* antipolar Pbca phase of Hf₀.₅Zr₀.₅O₂ with Sr substituted on 3.12% of the cation sites and 1.56% of the O sites vacant for charge compensation, epitaxially strained to the (111) plane of the polar phase at +3% biaxial strain, in its own lowest-energy orientation, single Zr₁₆Hf₁₅SrO₆₃ SQS: r2SCAN+rVV10 cell volume per cation 34.89 Å3, in-plane film stress, averaged over the two in-plane directions (tensile > 0) 10.1 GPa
* amorphous In-Ga-Zn-O (In:Ga:Zn = 1:4:1), O atom (bonded to 2 Ga and 1 Zn; 3.09 Å from the defect) at interstitial H (charge -1; as H on metal; nearest metals Ga at 1.6 Å, Zn at 1.8 Å, Ga at 2.8 Å, Ga at 2.9 Å and Ga at 3.0 Å): HSE06 on r2SCAN geometries (remark: such values missed their lab check; a learned potential made the glass; usually not the lowest form at this charge) NQCC C_Q for ¹⁷O 5.75 MHz
* perovskite SrZrO₃ with 6 Zr replaced by Hf in a supercell of 8 formula units, one quasi-random supercell, stress: none, space group: P21/m, pseudocubic axes: a ≤ b ≤ c: PBEsol on r2SCAN+rVV10 geometries (remark: not checked against measurements) mean Sr Born charge Z* parallel to a 2.47 e, average Z*bb(Sr) 2.53 e, ⟨Z*cc⟩ of Sr 2.52 e, mean Hf Born charge Z* parallel to a 5.72 e, average Z*bb(Hf) 5.78 e, ⟨Z*cc⟩ of Hf 5.75 e
* elementary step SiCl₂OCH₃* → SiClOCH₃* + Cl* on the Si-terminated (210) surface of HfSi (cell with b < c < a): optB88-vdW//rev-vdW-DF2 (remark: not checked against measurements) surface reaction energy ΔE, each adsorbate in its own cell -0.17 eV
* 2H-AlN, (Be_Al + B_Al) complex, charge -1, atom: B with 4 N at 1.62 to 1.73 Å, part of the defect: r2SCAN meta-GGA B Bader charge q (ground state) 2.13 e
* shorted thin-film capacitor of wurtzite-structured Al₀.₆₇Sc₀.₃₃N(0001) with Ti-terminated TiN(111) as top and bottom electrodes, 8 ML (cation planes), minority cation in zigzag chains, rocksalt TiN strained in-plane to the film, sharp interfaces, single domain, interfacial metal layer of the top electrode replaced by Mo, P pointing away from the top interface: TASK on r2SCAN+rVV10 geometries (remark: not checked against measurements; the electrode is strained by up to 5.6%; an electrode reconstructed) n-type barrier-height shift at the top interface compared with the unmodified one 0.20 eV
* Bi at the Σ13 (431)[-111] symmetric tilt grain boundary in bcc Mo, one solute atom per 1.01 nm²: RPBE (remark: the same calculation in r2SCAN missed its lab check) impurity segregation energy from substitutional solution in bulk molybdenum, energetically most favourable site (negative if bound) -1.33 eV
* gas-phase protolysis Ru(CH3)Cp(CO)2 + HCOOH → Ru(HCOO)(CH3)(CO)2 + CpH: ωB97X-D3(BJ) d(Ru–O) of the new bond in the first product 2.15 angstrom, Mayer bond order (MBO) of the newly formed Ru–O bond in the first product 0.77, net atomic charge of Ru in the first product by Hirshfeld partitioning 0.44 e, interatomic distance R(H-C) of the newly created bond in the second product 1.11 angstrom, Mayer bond order of the new H-C bond in the second product 0.92
* reaction Hf(MeCp)2(NH2)* → Hf(MeCp)2* + NH2* on Hf/N-terminated HfN(100): harmonic transition-state theory on RPBE//rev-vdW-DF2 log10 of the forward rate constant in s⁻¹ at 200 °C 5.5, log10 of the forward rate constant in s⁻¹ at 300 °C 6.9, log10 of the forward rate constant in s⁻¹ at 400 °C 8.0, log10 of the backward rate constant in site⁻¹ s⁻¹ at 300 °C and unit coverages 8.3
* clean β-Si₃N₄(10-10) surface, O atom (bonded to C) of intact adsorbed CO, 0.76 nm⁻² coverage: PBEsol ΔSCF on r2SCAN+rVV10 geometries (remark: its lab check passed, but had no case like this; a bond of the surface opens; less sure, as electrons probably drifted into a level that the hole pulls down) binding energy Eb of the oxygen 1s level with respect to the vacuum level of the surface without adsorbates (calibrated to one measured line) 537.09 eV
* Ge(100)-(2×1), with one OH and one H on each dimer, and every OH on the same side of the row, C atom (in C8H25HfN4; bonded to 3 H and N; C-N 1.48 Å; one of 4 alike) of reacted Hf(NMe2)4 (turned into C8H26HfN4O (with H2O from the slab, on Ge and O)), coverage 0.78 per nm²: HSE06 ΔSCF on r2SCAN+rVV10 geometries (remark: not checked against measurements; other products may be lower) core-level C 1s binding-energy shift relative to C bonded to 3 H and N in gaseous Hf(NMe2)4, a mean over 8 such atoms -1.00 eV
* amorphous InGaZnO₄ surface with an OH density of 6.9 nm⁻², reaction O-TiCl3* + H2O → O-TiCl2(OH)* + HCl (co-reactant's ligand exchange; following O-H* + TiCl4 → O-TiCl3* + HCl; the grafted Ti is bonded to one O and one OH of the surface), 1.16 nm² slab cell: ωB97M-V//r2SCAN+rVV10 (remark: r2SCAN+rVV10 missed its lab check on barriers; one patch of a glass that a learned potential made) activation energy (largest minimum-to-saddle rise) 0.69 eV, TS energy vs. separated reactants -0.12 eV, activation energy of the reverse step, largest rise from a minimum to a saddle 0.26 eV
* amorphous indium-gallium oxide (1:1 In:Ga), In atom (bonded to 4 O; 3.57 Å from the defect) at an O vacancy with one H 2.5 Å away (charge -1; as H on metal; the missing O was bonded to 3 In; the metals nearest to the vacant site are In at 1.6 Å, In at 1.9 Å, In at 2.2 Å, Ga at 3.2 Å and In at 3.5 Å): HSE06 on r2SCAN geometries (remark: such values missed their lab check, which had only other elements; a learned potential made the glass; metals trap two of the electrons, and in HSE06 such forms are almost never as stable as charge +1; the sign means little, as η is near 1) quadrupole coupling constant C_Q of ¹¹⁵In -307 MHz
* monoclinic ZrO₂, (Si_Zr + C_O) complex, charge +3, spin 1/2, on the O site with 3 Zr at a mean 2.09 Å, about C1 symmetry, nucleus: O with 1 C at 1.37 Å and 2 Zr at 2.14 to 2.21 Å, 1.37 Å from the atom with the most spin: PBEsol on HSE06 geometries ¹⁷O A_iso -7.57 MHz, ¹⁷O anisotropic HFCC A_aniso (A∥ = A_iso + 2A_aniso) -12.3 MHz, quadrupolar coupling constant χ of oxygen-17 -6.93 MHz, N↑ − N↓ in the atom's Voronoi cell 0.080 electrons
* Mo₃Al (#223), Sn diffusing by the vacancy mechanism, Mo-site species + V_Mo pair, chemical-potential range cut off by elemental precipitation or spontaneous vacancies, stability against other compounds not imposed: r2SCAN meta-GGA (remark: this method missed its lab check; an upper bound; diffusion in real samples may be far faster) diffusion activation energy at the equilibrium vacancy concentration under Mo-rich conditions 5.86 eV, diffusion activation energy at the equilibrium vacancy concentration under Al-rich conditions 5.52 eV
* fluorinated α-Al2O3(0001), with 15.3 bridging F per nm², band of the antisymmetric Al-F stretch of F bonded to two Al (mixed with the Al-F stretch of F bonded to two Al; the higher in wavenumber of 2 such; 2 modes per cell), 1.4 nm² cell: r2SCAN+rVV10 avg. bond length (stretching bonds) 1.815 angstrom, interatomic force constant along the bond axis, from the Cartesian Hessian 8.5 eV/Å², portion of the band attributable to the stated motion 66 %
* a single Rh adatom at an A step (with a square microfacet) of Au(111): transition-state theory on RPBE with r2SCAN+rVV10's prefactor (remark: the same calculation in r2SCAN+rVV10 missed its lab check on barriers; the adatom is metastable, as it's lower once it enters or rearranges the surface) single-path rate of adatom descent at the step via the hopping mechanism at 25 °C 790 s⁻¹, single-path rate of adatom descent at the step via the hopping mechanism at 100 °C 61000 s⁻¹, single-path rate of adatom descent at the step via the hopping mechanism at 250 °C 8.7e+06 s⁻¹, single-path rate of adatom descent at the step via the hopping mechanism at 400 °C 1.4e+08 s⁻¹
* amorphous Ga-Zn oxide (Ga:Zn = 1:2), O atom (bonded to 3 Zn; 3.43 Å from the defect) at interstitial H (charge -1; as a hydroxyl; nearest metals Zn at 2.3 Å, Zn at 2.4 Å, Zn at 2.4 Å, Zn at 2.7 Å and Ga at 2.9 Å): r2SCAN meta-GGA (remark: such values missed their lab check; a learned potential made the glass; it may ionize in a larger cell; metals trap two of the electrons, and in HSE06 such forms are almost never as stable as charge +1; includes a lasting rearrangement of the glass) NQCC C_Q for ¹⁷O 5.13 MHz, asymmetry parameter η of the electric field gradient tensor 0.73
* zinc-blende InP (F-43m), Fe on In's site, charge -1, spin 2, about D2d symmetry, nucleus: In with 4 P at 2.54 to 2.57 Å, 4.13 Å from the atom with the most spin, mean of 8 alike: PBEsol on HSE06 geometries (remark: a mean over unlike nuclei or directions; another electronic state than HSE06's) N↑ − N↓ in the atom's Voronoi cell 0.015 electrons
* gas-phase reaction CH3CH2NCH2 → C2H5 + CH2N: a collision-limit estimate on ωB97M(2)//PBE0-D3(BJ) with Lindemann falloff (remark: not checked against measurements) log k upper limit (base 10, k in s⁻¹) at 300 °C and 100 Pa N₂ -9.2
* BN (F-43m), interstitial Fe, charge +1, 1 unpaired electron, no free-carrier scattering: r2SCAN + T-matrix and Boltzmann transport (remark: this method missed its lab check on dopants that give free carriers; the defect's scattering is probably a little low; leaves out scattering by the defect's spin or reorientation; rough, as an atom is too loosely held to be harmonic) lattice thermal conductivity κL (300 K, 1e17 defects/cm³) 805 W m-1 K-1, lattice component of the thermal conductivity at 300 K with 1 × 10¹⁸ defects per cm³ 735 W m-1 K-1, phonon contribution to the thermal conductivity at 300 K with 1 × 10¹⁹ defects per cm³ 474 W m-1 K-1, lattice contribution to the thermal conductivity at 300 K with 1 × 10²⁰ defects per cm³ 146 W m-1 K-1
* interstitial H near the interface of amorphous HfO2 on amorphous In2O3, 0.6 Å into the amorphous In2O3 from interface 1, bonded to 1 O at charge +1, bonded to 2 Hf + 1 In at charge -1, Fermi level at the VBM of amorphous In2O3, against H2 molecules: HSE06 hybrid DFT (remark: one site in one model; not checked against measurements) E_form(q = 0) 2.44 eV, E_form(q = -1) 3.50 eV
* monoclinic HfO₂, (V_O + Si_Hf) complex, O site with 3 Hf ligands, mean bond length 2.08 Å, net spin moment 0 μB when the charge is -2 and 1 μB when it is -3, metastable geometry at charge -2: r2SCAN meta-GGA (remark: it has rearranged away from the named sites; one charge is never the lowest (negative U); from an extrapolated curve; such barriers missed their lab check, and real ones can be far lower) Marcus activation energy for electron capture by the defect in charge state -2 0.11 eV
* 1-dimethylamino-2-propoxide ligand loss from Al(C₂H₅)(dmap)* on Al-terminated NiAl(100), leaving Al(C₂H₅)* and dmap* on the surface, dmap: 1-dimethylamino-2-propoxide: harmonic transition-state theory on RPBE//rev-vdW-DF2 log10 of the forward rate constant in s⁻¹ at 200 °C 9.9, log10 of the forward rate constant in s⁻¹ at 300 °C 10.4, log10 of the forward rate constant in s⁻¹ at 400 °C 10.8, log10 of the backward rate constant in site⁻¹ s⁻¹ at 300 °C and unit coverages 4.5